Computed values

am-InGaZnO₄, O atom (bonded to 3 In and 1 Ga; 2.99 Å from the defect) at interstitial H (charge -1; as H on metal; nearest metals Zn at 1.6 Å, Zn at 1.8 Å, Ga at 2.6 Å, Zn at 2.7 Å and In at 3.2 Å) by HSE06 on r2SCAN geometries (remark: such values missed their lab check; a learned potential made the glass; usually not the lowest form at this charge) → C_Q (e²qQ/h) of ¹⁷O -2.71 MHz